We ran r2SCAN+rVV10 on ThHf2Te6 [P-31m] and found that its formation energy is -1.07 eV/atom.
When TiCrLi2O4 [Imma, No. 74] is calculated with r2SCAN+U, the formation energy is -2.62 eV/atom.
When YPb2SbO6 [C2/c, No. 15] is calculated with PBE, the formation energy is -1.85 eV/atom.
When zirconium(II) chloride (ZrCl2) [P2/m, No. 10] is calculated with r2SCAN+D4, the formation energy is -1.91 eV/atom. Experiment gives ZrCl2 (phase not stated) a formation enthalpy of -502 kJ/mol (298.15 K).
When CoMoB [Pnma, No. 62] is calculated with PBE, the formation energy is -0.45 eV/atom.
When NaV4O10 [P21/c] is calculated with r2SCAN+U, the formation energy is -2.36 eV/atom.
When SiH2F2 [Amm2] is calculated with optB86b-vdW, the formation energy is -1.56 eV/atom.
We ran r2SCAN on Mn5GeSb2 [P21/m, No. 11] and found that its formation energy is -0.06 eV/atom.
We ran PBE on GeTe2O6 [P21/c, No. 14] and found that its formation energy is -1.20 eV/atom.
We ran r2SCAN on TiNaF4 [Cmmm, No. 65] and found that its formation energy is -3.47 eV/atom.
We ran PBE on PdAu3Bi2 [R-3m] and found that its formation energy is -0.08 eV/atom.
When Mg2Ni3O10H4 [P1, No. 1] (non-spin-polarized) is calculated with r2SCAN, the formation energy is -1.37 eV/atom.
We ran r2SCAN on NiLiAs [P63/mmc, No. 194] and found that its formation energy is -0.47 eV/atom.
When Cu5Ca4O10 [C2/m, No. 12] is calculated with r2SCAN, the formation energy is -1.81 eV/atom.
We ran PBE on PtNiFe2N [P4/mmm, No. 123] and found that its formation energy is -0.14 eV/atom.
When Na4Ni3Ir5B8 [P2] is calculated with r2SCAN, the formation energy is -0.28 eV/atom.